Simulation summary

Task: estimate the r²SCAN+rVV10 result for an O atom (in HO2; bonded to O, and to Zn of the surface; accepting an H bond from O) of reacted H2O2 (split into HO2 (on Zn) and H (on O)) on hydroxylated (0001) surface of wurtzite ZnO with 5.6 bridging OH groups per nm² (coverage 0.92 per nm²) (remark: the slab has an unscreened polarization field; other products may be lower).
Answer: bond length d(O-O) 1.48 Å, length of the O-Zn bond to the substrate 1.99 Å, H···A hydrogen-bond length (accepted from O) 1.53 Å and height above the topmost non-hydrogen atom of the adsorbate-free surface 0.6 Å

Q: What does PBEsol at r²SCAN's lattice give for the complex formed by the oxygen self-interstitial and a silicon-for-hafnium substitution in o-HfO2 [No. 29] (charge 0, C1 symmetry) (remark: the structure may be metastable in r2SCAN)?
A: The bond length r(O–O) in the defect center is 1.427 Å and the mean separation of the defect's silicon atom from 2 neighbouring oxygen atoms is 1.769 Å.